| formula | symmetry | system | theory | V/N [Å3/atom] |
|---|---|---|---|---|
| Cs2RbTlPd2S4 | Cm | - | r2SCAN | 28 |
| BeZn<sub>3</sub>S<sub>4</sub> | P-4m2, No. 115 | - | MACE-MPA-0+D3(BJ) (machine-learned potential) | 18 |
| YScC | P2/m, No. 10 | uniaxially strained by +0.8% along [010] | PET-OMat-S (machine-learned potential) | 21 |
| Lu5InWO12 | P1 | - | PBEsol | 13 |